- Sc2Hf5O13 (R3): r2SCAN meta-GGA D_calc 8.76 g cm⁻³, energy relative to the most stable decomposition products 51 meV atom⁻¹, cohesive energy 7.60 eV atom⁻¹
- Mo2Tc (P-3m1): r2SCAN+rVV10 enthalpy of formation 0.06 eV atom⁻¹
- stannous fluoroborate (I4/m): r2SCAN meta-GGA ¹¹⁹Sn quadrupole splitting 0.03 mm/s
- NiTi2O5 (C2/c): HSE06, on the structure from r2SCAN, of the electrons alone, at long wavelengths birefringence δ 0.106, refractive index n 2.301
- Zn4Sb7AsO16 (Pm): r2SCAN+rVV10 enthalpy of formation -1.51 eV atom⁻¹
- CuBS2 (I-42d), temperature: 300: Boltzmann equation in PET-MAD, on a structure that the potential relaxed and DFT didn't average κ_L at 300 K (MLIP, BTE) 10.44 W m-1 K-1, largest principal value of the lattice thermal conductivity tensor at 300 K (machine learning interatomic potential, phonon BTE) 11.67 W m-1 K-1, smallest principal value of the MLIP-based BTE lattice thermal conductivity tensor at 300 K 9.82 W m-1 K-1, MLIP-based Boltzmann-transport lattice thermal conductivity anisotropy (highest/lowest direction) at 300 K 1.19, mean phonon thermal conductivity κ_ph at 300 K for isotopically pure material (Boltzmann transport, machine-learned force field) 10.59 W m-1 K-1, MLIP-BTE average phonon linewidth normalized by frequency at 300 K 1.61 %
- HP-bismuth(III) oxide: DD-RSH-CAM with spin-orbit coupling theoretical DD-RSH-CAM E_g(min. direct) − E_g(fundamental) 0.00 eV
- VMoO5F (P31m): r2SCAN+U D_calc 3.47 g cm⁻³, energy relative to the most stable decomposition products 41 meV atom⁻¹
- Hf2V2O9 (Cmce): r2SCAN+U enthalpy of formation -3.05 eV atom⁻¹
- LiCaN4 (P4/mmm): r2SCAN meta-GGA B_0 73 GPa
- SnSb2F12 (Pa-3): HSE06+D3 atomic volume 14.8 Å³ per atom
- cubic tantalum carbide: r2SCAN meta-GGA RMS Fermi velocity v_F,rms 10.10 10⁵ m/s, a-axis plasma frequency 8.48 eV, unscreened plasma frequency along b 8.48 eV, c-axis plasma energy ħω_p 8.48 eV
- CrV7O12 (R3): r2SCAN meta-GGA enthalpy of formation -2.62 eV atom⁻¹
- Bi4Ta6Nb12O13 (P4/mmm): DFT (PBEsol) net magnetic moment μ 0.00 Bohr magnetons per atom
- LaYScAlO6 (P21): HSE06 hybrid DFT theoretical smallest direct band-gap energy E_g,dir 6.28 eV, D_calc 5.65 g cm⁻³, energy relative to the most stable decomposition products 46 meV atom⁻¹
- Sc8Tc4Cu3Au (Pm-3m): r2SCAN meta-GGA B_0 122 GPa
- Zn2AuGaTe4 (I-42m), temperature: 300: r2SCAN+rVV10 r2SCAN BTE lattice thermal conductivity along c at 300 K 1.32 W m-1 K-1
- GeSi7C8 (Pmm2), carriers: both: PBEsol, with HSE06's band energies ambipolar mobility 591 cm2/V·s
- silver titanate (P63): r2SCAN+U enthalpy of formation -1.76 eV atom⁻¹
- Tl2PdAs4Se6S2 (010) (Cm): r2SCAN+rVV10 γ_surf 0.35 J/m^2
- CdZnIn4Sn2As8 (P-42m): HSE06+D3 net magnetic moment μ 0.00 Bohr magnetons per atom
- Hg2SnSe4 (P212121): r2SCAN+rVV10 theoretical Kane parameter E_p for the transition across the lowest direct bandgap 1.64 eV, theoretical absorption onset relative to the band gap 0.26 eV
- Li2Al4NbVN8 (001) (P21): r2SCAN meta-GGA γ_surf 1.80 J/m^2
- CsTlZrTe3 (100) (P21/c): r2SCAN meta-GGA γ_surf 0.07 J/m^2
- Hf(CN2)F2 (P4/mmm): r2SCANh enthalpy of formation -1.99 eV atom⁻¹
- SrYZr2N4 (R-3m), spin-orbit: if heavy: phonons alone in r2SCAN, at 300 K phonon-limited electrical resistivity at 300 K (r2SCAN, including any spin-orbit correction) 22.28 μΩ-cm, r2SCAN electron mean free path at 300 K, including any spin-orbit correction 9.3 nm
- Sc7Hf2TaN10 (P2/m): r2SCAN meta-GGA theoretical VBM–CBM gap 0.00 eV
- CuNi8F24 (P1): r2SCAN meta-GGA atomic volume 11.1 Å³ per atom
- Fe2TiO5 (C2/c): HSE06 hybrid DFT net magnetic moment μ 0.00 Bohr magnetons per atom
- Lu2WO6 (P2/c): Boltzmann equation in r2SCAN wave-like tunneling fraction of the lattice thermal conductivity at 300 K from the Boltzmann transport equation with r2SCAN 9.65 %, ratio of κ_L in the most conductive direction to that in the least conductive at 300 K (Boltzmann transport, r²SCAN) 1.30, 300 K lattice thermal conductivity (LTC) in the lowest-κ direction from r2SCAN Boltzmann transport calculations 4.38 W m-1 K-1, r2SCAN BTE mode-averaged phonon linewidth normalized by frequency at 300 K 1.95 %, mean phonon thermal conductivity at 300 K calculated with the r2SCAN functional 5.1 W m-1 K-1
- RbK2InAs2 (Cmce): Boltzmann equation in r2SCAN+rVV10 relative coherence contribution to the lattice thermal conductivity at 300 K (dispersion-corrected r2SCAN) 19 %, ratio of κ_L in the most conductive direction to that in the least conductive at 300 K (Boltzmann transport, r²SCAN) 1.53, 300 K lattice thermal conductivity (LTC) in the lowest-κ direction from r2SCAN Boltzmann transport calculations 0.66 W m-1 K-1, mean relative phonon linewidth at 300 K (dispersion-corrected r2SCAN) 2.9 %, lattice thermal conductivity (κ_xx + κ_yy + κ_zz)/3 at 300 K (r2SCAN, BTE) 0.86 W m-1 K-1
- LiMgZr4N6 (Pmmm): r2SCAN meta-GGA enthalpy of formation -1.72 eV atom⁻¹